| crystal | space group | system | method | remark | formation energy [eV/atom] | expt. |
|---|---|---|---|---|---|---|
| Hg3Zn2SeTe4 | Cm | - | PET-OMat-S (machine-learned potential) | - | -0.29 | - |
| Al3Ga2P3As2 | Cm | - | PET-OMat-S (machine-learned potential) | - | -0.49 | - |
| Hf3ZrO8 | P1 | - | TPSS | doubtful: it includes the strain energy of another functional's geometry | -3.58 | - |
| orthorhombic ordered Hf0.75Zr0.25 | Pmm2 | - | PET-OMAD-S (machine-learned potential) | - | 0.00 | - |
| monoclinic ordered AlP0.875Sb0.125 | Cm | - | DFT (PBE) | - | -0.53 | - |
| KLuF4 | R-3m | - | revPBE | doubtful: it includes the strain energy of another functional's geometry | -3.64 | - |
| NiAsSe | P213 | - | SevenNet-l3i5 (machine-learned potential) | - | -0.30 | - |
| monoclinic SnGeSiN4 | P21/m | - | DFT (PBE) | doubtful | -0.21 | - |
| cubic BAs | F-43m | - | DFT (LDA) | - | -0.04 | - |
| Hf2Se3S | - | sheet | DFT (LDA) | - | -1.39 | - |
| cubic SnS2 | Fd-3m | - | DFT (PBE) | doubtful: it includes the strain energy of another functional's geometry | -0.37 | SnS2 (hexagonal, P-3m1): formation enthalpy = -153.6 kJ/mol (298.15 K) |
| SrCu2S2 | I4/mmm | - | r2SCAN+D3(BJ)-ATM | - | -1.13 | - |
| HfSnSe2Te2 | Pm | sheet, 1 layer | rev-vdW-DF2 | - | -0.53 | - |
| hexagonal ordered CsCdCl1.5Br1.5 | P-6m2 | - | PET-OMAD-S (machine-learned potential) | - | -1.46 | - |
| high quartz (SiO2) | - | - | r2SCAN+D3(BJ) | - | -3.06 | SiO2 (alpha, P3121): formation enthalpy = -910.94 kJ/mol, or -3.1471 eV/atom (298 K) |
| triclinic ordered Hg0.25Mg0.125Zn0.625S0.5Te0.5 | P1 | - | TPSS | doubtful: it includes the strain energy of another functional's geometry | -0.47 | - |